First-principles data

alpha-quartz SiO2 (P3221), Al_Si–C_O pair, defect charge of +1 by r²SCAN (remark: such values missed their lab check) -> initial-state O 1s BE shift vs. pristine bulk (one atom, 1.6 Å from defect center) 3.38 eV, initial-state O 1s BE shift vs. pristine bulk (one atom, 1.9 Å from defect center) -0.02 eV, initial-state O 1s BE shift vs. pristine bulk (one atom, 2.1 Å from defect center) -0.17 eV, initial-state Si 2p BE shift vs. pristine bulk (one atom, 2.7 Å from defect center) 0.92 eV, initial-state O 1s BE shift vs. pristine bulk (one atom, 2.9 Å from defect center) 2.56 eV, initial-state O 1s BE shift vs. pristine bulk (one atom, 3.2 Å from defect center) 1.18 eV